Calculated properties

Formula  Symmetry  System  Theory  Average displacement of first-nearest-neighbor atoms away from the defect site [angstrom]  Maximum atomic displacement in the host lattice [angstrom]
HfTaSSe3  P3m1  neutral S vacancy, 24-atom cell  r²SCAN+D3(BJ)  0.418  0.455